First-principles data

## bare TiN(100) surface versus an amorphous SiO2 surface with 4.1 OH per nm², initial uptake of trimethylgallium with no inhibitor, at 10 Pa precursor
transition-state theory on optB88-vdW//r2SCAN+rVV10 (no better than guessing on published processes) results
remark: r2SCAN+rVV10 missed its lab check on sticking probabilities; first steps on ideal surfaces, not a film's selectivity; one patch of a glass that a learned potential made; the limits are for a further step that takes 1 s or no time; the slab has a lower form; this approach missed its lab check on selectivity; uptake on TiN(100) may be too high
lower limit of log10 of the uptake rate on TiN(100) over that on SiO2 (150 °C): -10.4
lower limit of log10 of the uptake rate on TiN(100) over that on SiO2 (250 °C): -9.8
lower limit of log10 of the uptake rate on TiN(100) over that on SiO2 (350 °C): -8.4
upper limit of log10 of the uptake rate on TiN(100) over that on SiO2 (150 °C): 0.1
upper limit of log10 of the uptake rate on TiN(100) over that on SiO2 (250 °C): -5.0
upper limit of log10 of the uptake rate on TiN(100) over that on SiO2 (350 °C): -4.3